DFT results

At the r²SCAN+rVV10 level, a gain peak (mostly the umbrella of CH3 bonded to Si) in the infrared difference spectrum (after less before, reacting groups only, field normal to the surface, 20 cm-1 line width) of the step O-H* + SiMe3(NMe2) → O-SiMe3* + HNMe2 on OH-terminated Si(111) (one OH per surface Si atom) (slab model with a cell area of 1.2 nm²) (remark: not checked against measurements; an idealized termination; the product may have lower forms) shows an infrared intensity gained (per cell, as that of one line of the same height) of 23 km/mol.
According to r²SCAN+rVV10, a gain peak (mostly the Si-O stretch of O bonded to Al and Si) in the infrared difference spectrum (after less before, reacting groups only, field normal to the surface, 20 cm-1 line width) of the step Al-O-H* + HfCl4 → Al-O-HfCl3* + HCl (earlier: AlMe3 monomer binds at O-H and loses Me as CH4, then H2O replaces the grafted group's Me with OH, releasing CH4 (twice)) on α-cristobalite SiO2(101) slab bearing 4.9 single silanols (≡Si-OH) per square nanometer of surface (slab model with a cell area of 1.6 nm²) (remark: not checked against measurements; the product may have lower forms) has an infrared intensity gained (per cell, as that of one line of the same height) of 77 km/mol.